We ran GGA-PBEsol on magnesium germanium nitride (space group R3m) (-1.6% isotropic strain within the (0001) plane) and found that its atomic volume is 12 Å³ per atom.
When Bi2Mn2O9Rh2 (space group Pbam) is calculated with PBE+U, the net magnetization is 0.7 μ_B/atom.
We ran GGA-PBEsol on C4PdPtRb4 (space group P-3m1) (-1.5% isotropic strain within the (0001) plane) and found that its atomic volume is 25 Å³ per atom.
We ran PET-MAD-S 1.6 (machine-learned potential) on ordered Hf0.5Zr0.5O2 (space group P-4m2) (-1.6% isotropic strain within the (001) plane) and found that its ΔE vs. the undeformed cell is 10.78 meV/atom and its average in-plane stress (tensile positive) is -9.849 GPa.
When AlAsIn2Sb2 (space group P3m1) is calculated with DFT-LDA, the atomic volume is 30 Å³ per atom.
We ran MACE-MPA-0 (machine-learned potential) on Ti2SnO6 (space group C222) and found that its atomic volume is 21 Å³ per atom.
When a 2D form of GeSSe (-3% in-plane biaxial strain) is calculated with HSE06 hybrid DFT (remark: doubtful: the result may owe much to the strain of another method's geometry), the computed band gap is 0.3 eV.
When AgLiS (space group Cmcm) (+2% biaxial strain in (010), no Poisson relaxation) is calculated with PBE+D3(BJ), the ΔE vs. the undeformed cell is 2.431 meV/atom and the average in-plane stress (tensile positive) is 1.131 GPa.
When tantalum phosphide (space group P-6m2) is calculated with SCAN, the DOS within ~0.2 eV of E_F is 0.138 states/eV per atom.
When Sb2Sn3 (space group Pn-3m) (-1% isotropic strain within the (001) plane) is calculated with GGA-PBEsol, the density ρ is 5.681 g/cm^3, the average nearest-neighbor distance is 3.054 Å, the shortest Sb–neighbor distance in the first coordination shell is 3.054 Å, the maximum distance from Sb to its first-shell neighbors is 3.054 Å and the ε_⊥ (normal to the (001) plane) is 1.752 %.
We ran r2SCAN meta-GGA on fcc chromium and found that its DOS within ~0.2 eV of E_F is 1.713 states/eV per atom and its mean carrier speed at the Fermi energy is 3.197 10⁵ m/s.
When phosphorus pentaselenide (space group Fdd2) (+2.4% biaxial strain in (100), no Poisson relaxation) is calculated with GGA-PBEsol, the average nearest-neighbor distance is 2.169 Å, the shortest Se–neighbor distance in the first coordination shell is 2.071 Å and the maximum distance from Se to its first-shell neighbors is 2.350 Å.